{"formula": "YAg6Sn6", "sg": "Immm", "case": "119Sn Mössbauer spectroscopy", "xc": "r2SCAN", "average isomer shift relative to CaSnO3 or SnO2 [mm/s]": 2.36}
{"formula": "Sr3Ga2As4", "sg": "C2/c", "xc": "r2SCAN+rVV10", "number of 4s electrons per gallium atom in filled states": 1.1, "Ga 4s-band center vs. VBM (occupied states) [eV]": -7.22, "number of 4p electrons per gallium atom in filled states": 1.9, "number of 4s electrons per arsenic atom in filled states": 1.6, "As 4s-band center vs. VBM (occupied states) [eV]": -10.38, "number of 4p electrons per arsenic atom in filled states": 4.3}
{"formula": "LiPaVS4", "sg": "Imma", "xc": "r2SCAN shifted to the HSE06 gap", "calculated optical absorption onset relative to Eg [eV]": 0.16, "absorption threshold for vertical transitions at α = 10 μm⁻¹ [eV]": 2.21, "coefficient of direct absorption for 589 nm light [per μm]": 6.0, "maximum theoretical PV efficiency for a 0.5-micrometer-thick absorber (direct absorption only) [%]": 21.7}
{"formula": "Li5NI2", "sg": "Immm", "xc": "HSE06", "calculated bandgap energy [eV]": 3.5}
{"formula": "LaY2Se3", "sg": "P-3m1", "xc": "r2SCAN+rVV10", "wavelength of the reflectance dip [nm]": 390, "dip reflectivity R_dip [%]": 7}
{"formula": "MnPt4Cu4", "sg": "I4/mmm", "xc": "r2SCAN", "heat of formation [eV/atom]": -0.3}
{"formula": "C18H16BNO4", "sg": "Cc", "xc": "HSE06", "calculated minimum direct band gap [eV]": 3.15, "calculated band gap including spin-orbit coupling [eV]": 3.15}
{"formula": "Sr2Sn3O8", "sg": "P63mc", "xc": "r2SCAN", "heat of formation [eV/atom]": -2.2}
{"formula": "MgSb2F12", "sg": "C2", "xc": "r2SCAN+SOC", "valence-band spin splitting [meV]": 1, "spin splitting of the conduction band [meV]": 0.00}
{"formula": "CdInPS", "sg": "R3m", "xc": "r2SCAN+rVV10", "mean Bader atomic volume of cadmium [Å³]": 21.2, "mean Bader atomic volume of indium [Å³]": 20.9, "mean Bader atomic volume of phosphorus [Å³]": 29.7, "mean Bader atomic volume of sulfur [Å³]": 29.4}
{"formula": "La3CS2", "sg": "C2/c", "xc": "r2SCAN", "maximum ρλ over the transport axes [×10⁻¹⁶ Ω m²]": 33.3}
{"formula": "Ni5PtAl6", "sg": "Cmmm", "xc": "r2SCAN", "G [GPa]": 75.7, "Young's modulus (Y) [GPa]": 199, "lateral contraction ratio ν": 0.32, "crystallographic density Dx [g cm⁻³]": 7.36, "bulk modulus of elasticity [GPa]": 181, "universal elastic anisotropy (AU)": 2.2}
{"formula": "C8H8O5", "sg": "P-1", "xc": "HSE06", "calculated bandgap energy [eV]": 4.7}
{"formula": "Li2ThTe3", "sg": "C2/m", "xc": "r2SCAN+rVV10 shifted to the HSE06 gap", "refractive index at 589 nm approximately along c*": 3.18, "refractive index n at 5° from [100] (λ = 589 nm)": 3.29, "refractive index nb at 589 nm": 3.29}
{"formula": "La2Pd4GaAl", "sg": "P-3m1", "xc": "r2SCAN", "lightness (L*)": 71, "CIELAB red-green coordinate a*": 6, "colour coordinate b*": 6, "chroma (C*ab)": 8}
{"formula": "La8SiTe4S3", "sg": "R-3m", "xc": "r2SCAN+rVV10", "wavelength of the reflectance dip [nm]": 620, "dip reflectivity R_dip [%]": 20}
{"formula": "Ba2ZnAl", "sg": "R3m", "xc": "r2SCAN+rVV10", "Al quadrupolar coupling magnitude [MHz]": 0.778, "highest nuclear quadrupole resonance frequency of aluminum [MHz]": 0.233}
{"formula": "Ba3NbV2O9", "sg": "Cm", "xc": "r2SCAN+U", "number of 5p electrons per barium atom in filled states": 5.9, "Ba 5p-band center vs. VBM (occupied states) [eV]": -11.53, "number of 4d electrons per niobium atom in filled states": 2.6, "Nb 4d-band center vs. VBM (occupied states) [eV]": -4.83, "number of 3d electrons per vanadium atom in filled states": 3.1, "V 3d-band center vs. VBM (occupied states) [eV]": -2.92}
{"formula": "Ra2SrOsO6", "sg": "I4/m", "xc": "r2SCAN", "remark": "With all its spins parallel, the crystal lies 7.4 meV per spin above this order in r2SCAN, which is far more than in the model. So its spins don't follow the model, and none of these values can be relied on", "average on-site plus induced spin moment μs per Os [μ_B]": 1.89}
{"formula": "CaLaN", "sg": "P4/nmm", "xc": "r2SCAN+rVV10", "width of the energy range where the principal components of Re ε differ in sign [eV]": 0.00, "avg. Im ε_inter for λ from 800 to 2500 nm": 9.5}
{"formula": "Na2TcI8", "sg": "C2/m", "xc": "r2SCAN+rVV10", "valence-band density-of-states effective mass [m0]": 1.3, "effective DOS Nv (T = 300 K) [cm⁻³]": 3.7e+19, "separation of the two highest valence bands in the VBM spin channel [eV]": 0.37}
{"formula": "TiNiP2", "sg": "Pnma", "xc": "r2SCAN", "lightness (L*)": 75, "CIELAB red-green coordinate a*": -1, "colour coordinate b*": 4, "chroma (C*ab)": 4}
{"formula": "C6H4CdNO5P", "sg": "P21/c", "xc": "r2SCAN+rVV10", "number of 2p electrons per nitrogen atom in filled states": 3.6, "N 2p-band center vs. VBM (occupied states) [eV]": -4.33, "number of 1s electrons per hydrogen atom in filled states": 0.6, "H 1s-band center vs. VBM (occupied states) [eV]": -6.32, "number of 4d electrons per cadmium atom in filled states": 10, "Cd 4d-band center vs. VBM (occupied states) [eV]": -5.94}
{"formula": "Co2ZrGe4O12", "sg": "P4/nbm", "xc": "HSE06", "calculated bandgap energy [eV]": 4.1}